Ga5P3As2 (C2, #5), (100) surface plane, 17.5 Å thick layer
functional: HSE06@PBE
IP: 5.09 eV

BSe (P-3m1, #164), free-standing 2D crystal, thickness of 2 layers
functional: EV93
remark: doubtful: the cell may not be fully relaxed
IP: 4.84 eV